Simulation summary

α-AlF3(01-12) with one added AlF3 unit, added Al atom (originally bonded to 5 F) carrying 1 C2H5 (the surface has 1 F fewer), 1.92 nm² cell; r²SCAN+rVV10; Bader charge of the Al atom: 2.55 e; Σq_Bader over the ligands: -0.72 e; distance the Al atom is displaced outwards: 0.07 Å; d_min(Al–surface): 1.85 Å; number of bonds anchoring the aluminum atom to the surface that remain: 4
F-terminated α-Al₂O₃(0001) (15.3 F/nm²), top Al atom (originally bonded to 3 O and 3 F) carrying 1 HCOO (the surface has 1 F fewer), surface unit cell of 1.37 nm²; r²SCAN+rVV10; Bader charge of the Al atom: 2.61 e; Σq_Bader over the ligands: -0.85 e; distance the Al atom is displaced outwards: 0.03 Å; d_min(Al–surface): 1.76 Å; number of bonds anchoring the aluminum atom to the surface that remain: 5